DFT results

According to r2SCAN+rVV10, the reaction CuCl2(PMe3)* + PMe3(g) → CuCl2(PMe3)2* at the added Cu atom (originally bonded to 3 Cu) on (111) surface of copper with one adatom (surface area of 1.37 nm² per cell) (remark: not checked against measurements; a ligand lies nearer to the terrace than to the adatom; a state may be metastable) has a ΔE_uptake of the ligand of -0.80 eV.
At the r2SCAN+rVV10 level, rock salt AlN with Zn on 6.25% of the cation sites and W on 2.08% of the cation sites (stress-free, one quasi-random Al44Zn3WN48 cell) (remark: this method missed its lab check) shows an energy difference from the wurtzite phase, E − E_wurtzite of 308.9 meV per formula unit.
According to r²SCAN, Hf_Ga in zinc blende GaAs (net charge +1 e) has a radial distance R of the 4 nearest As atoms from Hf of 2.57 Å and a radial force constant k_r between Hf and each of its 4 nearest As neighbours of 8.7 eV/Å².
At the HSE level, Al_Si in alpha-Si3N4 (at the 6c position, 4 × N at ⟨d⟩ = 1.73 Å, Δμ = 0 for every species exchanged, relative to its elemental phase) (remark: not checked against measurements) shows an E_form (E_F at midgap) of -0.55 eV, a favoured charge state with the Fermi energy at the middle of the band gap of -1 e, a formation energy (charge 0, Fermi level at VBM) of 1.79 eV and a formation energy (charge -1, Fermi level at VBM) of 2.52 eV.
At the ωB97M-V//r2SCAN+rVV10 level, the reaction O-H* + Hf(NMe2)4 → O-Hf(NMe2)3* + HNMe2 (Hf(NMe2)4 = tetrakis(dimethylamido)hafnium) at a full inhibitor layer of ethanol (bound by EtOH + OH* → C2H5O* + H2O; 5.4 per nm²), less one molecule per cell, on amorphous Al2O3 film surface with an areal OH density of 7.2/nm² (A = 1.11 nm² per cell) (remark: not checked against measurements; one patch of a glass that a learned potential made; the slab has a lower form) shows a final-state energy with products adsorbed, relative to reactants at infinite separation of -0.52 eV and a ΔE, separated reactants → separated products of 0.18 eV.
According to r2SCAN with HSE06 band edges, Pt_In in rhombohedral GaInZnO4 (space group R3m, No. 160) (Δμ_i = 0 for all elements, relative to the elemental phases) (remark: not checked against measurements) has an E_form (E_F at midgap) of 2.57 eV and a favoured charge state with the Fermi energy at the middle of the band gap of 1 e.
According to r2SCAN+rVV10, polar orthorhombic (space group No. 29) HfO2 co-substituted with Y (12.5% of cation sites) and Ce (6.25% of cation sites) plus compensating O-site vacancies (3.12% of O sites) (0 GPa, Hf26Y4Ce2O62 quasirandom supercell, single configuration) (remark: the polar phase is strongly distorted) has a density ρ of 9.519 g/cm^3 and an effective polar optical phonon frequency of 267 cm^-1.
According to transition-state theory on rev-vdW-DF2//r2SCAN+rVV10, the reaction PH3(g) → PH2* + H* (dissociative adsorption) at two bonded surface atoms (bare Ge and bare Ge) on H-terminated Si(110) except at the reaction site (A = 1.25 nm² per surface cell) (remark: r2SCAN+rVV10 missed its lab check on barriers) has a log10 of the number of barrier crossings per second per free site from the gas at 1 Torr, 400 °C of 1.4, a log10 of the number of barrier crossings per second per free site from the gas at 1 Torr, 600 °C of 1.6, a log10 of the number of barrier crossings per second per free site from the gas at 1 Torr, 800 °C of 1.8, a log10 of the number of barrier crossings per second per free site from the gas at 1 Torr, 1000 °C of 2.0, a base-10 logarithm of the rate constant (s⁻¹) at 400 °C, with the adsorbed state as the initial state of 7.0 and a base-10 logarithm of the rate constant (s⁻¹) at 600 °C, with the adsorbed state as the initial state of 8.2.
At the detailed balance with unit sticking on r2SCAN+rVV10//rev-vdW-DF2 level, EtCpH adsorbed on Al/Co-terminated CoAl(110) (EtCpH: 1-ethylcyclopentadiene) (remark: the same calculation in rev-vdW-DF2 missed its lab check on binding energies; the slab's lower magnetic state isn't used) shows a log10 k_des (s⁻¹) at 200 °C of -6.0, a log10 k_des (s⁻¹) at 300 °C of -1.6 and a log10 k_des (s⁻¹) at 400 °C of 1.4.
At the r2SCAN+rVV10 on rescaled rev-vdW-DF2 geometries level, subsurface interstitial O under the Al-terminated γ-TiAl(110) surface (indices of the four-atom cell, 1.5 O atoms/nm², most stable site 2.15 to 5 Å deep) (remark: the same calculation in rev-vdW-DF2 missed its lab check on pure metals; the slab may have a lower magnetic state) shows an O absorption energy relative to H2O(g) − H2(g) (negative if exothermic) of -1.19 eV and a relative energy (on-surface oxygen taken as zero) of 0.87 eV.
According to harmonic transition-state theory on rev-vdW-DF2, the elementary step *AlH → *Al + *H on Mo(110) (remark: this method missed its lab check on barriers) has a 200 °C forward rate constant, log10(k/s⁻¹) of 11.4, a 300 °C forward rate constant, log10(k/s⁻¹) of 11.7, a 400 °C forward rate constant, log10(k/s⁻¹) of 11.9 and a 300 °C reverse rate constant per site at unit coverages, log10(k/s⁻¹) of 9.1.
At the r2SCAN+rVV10 level, WF6 on clean Cu2O(111) (undissociated, 0.81 molecules/nm²) shows an adsorbate net charge from Bader analysis of -0.43 e and a vacuum energy level shift on adsorption of 0.92 eV.
According to r2SCAN+rVV10, the reaction GeH3CH3(g) → GeH2CH3* + H* (dissociative adsorption) at neighbouring atoms of two dimers in one row (bare Si and bare Si) on bare silicon (001) wafer surface, 2×1 reconstructed (A = 2.36 nm² per surface cell) (remark: this method missed its lab check on barriers; other bonds change too; the product isn't quite the equation's) has a reverse barrier of 1.82 eV.
At the detailed balance with unit sticking on rev-vdW-DF2 level, SiHI3 on MnP-type RhSi(011), Si-terminated, in the b < a < c axis setting (remark: this method missed its lab check on binding energies; some starts fell apart, so it may be short-lived) shows a log10 k_des (s⁻¹) at 200 °C of 8.5, a log10 k_des (s⁻¹) at 300 °C of 9.9 and a log10 k_des (s⁻¹) at 400 °C of 10.9.
According to collision-limit rate theory on ωB97M-V//ωB97X-D3(BJ), the gas-phase ligand exchange Ni(CH2CHCH2)Cp + AlCl3 → NiCpCl + Al(CH2CHCH2)Cl2 (remark: not checked against measurements; no saddle was found, and the real rate may be far lower; needs a change of spin, so may be far slower) has a log10 of an upper bound on the reaction probability per collision (100 °C, triplet path, high-pressure limit) of -6.4, a log10 of an upper bound on the reaction probability per collision (200 °C, triplet path, high-pressure limit) of -4.7, a log10 of an upper bound on the reaction probability per collision (300 °C, triplet path, high-pressure limit) of -3.7 and a log10 of an upper bound on the reaction probability per collision (400 °C, triplet path, high-pressure limit) of -2.9.
At the r2SCAN+rVV10 on rescaled rev-vdW-DF2 geometries level, Mo in place of one Ti atom 1.8 Å below the Si-terminated C54-TiSi2(111) surface (axes a < b < c) (remark: the same calculation in rev-vdW-DF2 missed its lab check on pure metals; the clean surface is partly reconstructed) shows an energy to replace one titanium atom with molybdenum using the elemental solids as reservoirs of 0.80 eV and a solute segregation energy (zero at the corresponding site 4.7 Å deep, negative where this site is more stable) of 0.43 eV.
At the scalar-relativistic LDA level, an isolated neutral Be–Tl atom pair (lowest-lying state found, measured from the free-atom dissociation limit) (remark: not checked against measurements) shows an E_int at R = 0.15 Å of 9330.7 eV, an E_int at R = 0.2 Å of 5183.6 eV, an E_int at R = 0.25 Å of 3208.5 eV, an E_int at R = 0.3 Å of 2121.2 eV, an E_int at R = 0.35 Å of 1451.3 eV and an E_int at R = 0.4 Å of 1019.9 eV.
At the ωB97M-V//r2SCAN+rVV10 level, the reaction OH* + EtSH → SEt* + H2O (surface group's replacement) on hydroxylated MgO(111), with 13.1 bridging OH per nm² (0.91 nm² cell) (remark: not checked against measurements; the product isn't quite the equation's) shows an energy of reaction between isolated reactants and isolated products of 0.75 eV.
According to ωB97M-V//ωB97X-D3(BJ), the gas-phase dissociation Ru(O)H⁻ → RuH⁻ + O (remark: not checked against measurements; a ground state's spin is unsure; spin-contaminated) has a dissociation energy D_0 of 5.42 eV.
According to r2SCAN-D4//ωB97X-D3(BJ), the gas-phase dissociation GaMeI2 → GaMeI + I (remark: not checked against measurements) has a ΔE_diss(0 K) of 3.05 eV.
At the ωB97M-V//r2SCAN+rVV10 level, the reaction O-H* + O-Si(OEt)3* → (O)2Si(OEt)2* + EtOH (later ligand exchange; following O-H* + Si(OEt)4 → O-Si(OEt)3* + EtOH; the grafted Si is bonded to one O of the surface) on OH-covered a-SiO2 with 4.1 OH nm⁻² (A = 1.45 nm² per surface cell) (remark: not checked against measurements; one patch of a glass that a learned potential made) shows a reaction energy including product desorption of 0.97 eV, a best-site reaction energy, products separated of 0.73 eV, a reaction energy, final state = products on the surface before desorption of 0.50 eV and an energy cost of desorbing the gaseous product from the surface of 0.47 eV.
At the r²SCAN level, the Σ7 (321)[-111] symmetric tilt grain boundary in fcc Au (remark: this method missed its lab check) shows a specific grain boundary energy of 0.347 J/m² and an interface excess volume per area of 0.29 Å.
According to GGA-PBEsol, a (111) superlattice composed of the perovskites SrTiO3 and LaScO3 (1 and 1 cation planes in turn, stress-free, space group Pc, pseudocubic axes a ≤ b ≤ c, single domain at 0 K and fixed strain) (remark: the same calculation in r2SCAN+rVV10 missed its lab check; the cell is polar, so this may be a frozen ferroelectric's response; omits the quantum motion that keeps real SrTiO3 non-polar) has a k value normal to the layers between fields of ±1 MV/cm of 45.1, a polarization induced by 1 MV/cm (normal to the layers, in the stiffer sense) of 3.89 μC/cm², an energy density stored at 1 MV/cm (normal to the layers, in the stiffer sense) of 1.93 J/cm³, a polarization induced by 1 MV/cm (normal to the layers, in the softer sense) of 3.92 μC/cm² and an energy density stored at 1 MV/cm (normal to the layers, in the softer sense) of 1.95 J/cm³.
According to r2SCAN+rVV10, monoclinic (P21/c) Hf0.5Zr0.5O2 with Y on 6.25% of the cation sites and F on 3.12% of the anion sites (stress-free, one quasi-random Hf15Zr15Y2O62F2 cell) (remark: not checked against measurements) has an average high-frequency dielectric constant ε_∞ of 4.62.
At the one-shot HSE06 on r2SCAN+rVV10 orbitals and geometries level, an isolated slab with 2 metal-atom layers built from bulk non-polar Pbcn HfO2 in the (110) orientation (bare slab, Miller indices for a 4.9 × 5.7 × 5.2 Å cell) (remark: not checked against measurements; the k-mesh can miss a band edge) shows an IP (average of both sides) of 7.81 eV, an electron affinity E_vac − E_C (avg. of both sides) of 1.67 eV and a theoretical band gap E_g (counting any surface states) of 6.14 eV.
According to PBEsol ΔSCF on r2SCAN geometries, Al on As's site in zinc-blende AlAs (space group F-43m) (charge -2, atom: Al with 4 Al at 2.44 to 2.45 Å, part of the defect) (remark: such values missed their lab check, which had only other elements) has a ΔE_B(Al 2p) relative to the perfect crystal of -3.73 eV.
According to r²SCAN, tetragonal Be2Nb3 (space group P4/mbm, No. 127) (remark: not checked against measurements) has a combined area of the spin-up and spin-down Fermi surfaces of 32.6 Å⁻², a ⟨v_F⟩ of 3.85 ×10⁵ m/s and a Fermi-level DOS per atom of 0.828 states/(eV atom).
According to DD-RSH-CAM, B_i in zinc blende ZnSe (remark: a lower state may be missing; this method missed its lab check) has a most positive stable charge state of 3 e and a minimum stable charge state of -1 e.
According to r²SCAN, S at the Σ7 (321)[-111] symmetric tilt grain boundary in fcc Rh (substituting on the most open Rh site, one solute atom per 0.81 nm²) (remark: this method missed its lab check) has a segregation energy from substitutional solution in bulk rhodium (negative when the solute is bound) of -1.45 eV.
At the harmonic transition-state theory on r2SCAN+rVV10//rev-vdW-DF2 level, Ru(0001): cyclo[C(C)CHCHC(CC)CHCH]* → cyclo[C(C)CCHC(CC)CHCH]* + H* (remark: the same calculation in rev-vdW-DF2 missed its lab check on barriers) shows a 200 °C forward rate constant, log10(k/s⁻¹) of 4.7, a 300 °C forward rate constant, log10(k/s⁻¹) of 6.2, a 400 °C forward rate constant, log10(k/s⁻¹) of 7.3 and a 300 °C reverse rate constant per site at unit coverages, log10(k/s⁻¹) of 7.6.
According to r2SCAN+rVV10, one V atom on suspended monolayer 1H-MoS2 where the two S atoms of one column are both exchanged for O (in its adsorbed configuration) (remark: this method missed its lab check) has an out-of-plane distance from the center plane of the sheet of 2.25 Å.
At the LAK on r2SCAN geometries level, an In atom (bonded to 6 O at 2.09 to 2.41 Å) in amorphous InGaZnO_x (In/Ga/Zn molar ratio 3/1/1) (melt-quench model no. 2, without defects) (remark: such values missed their lab check, which had only other elements; a learned potential made the glass; the sign means little, as η is near 1) shows a ¹¹⁵In nuclear quadrupole coupling constant (C_Q) of 179 MHz.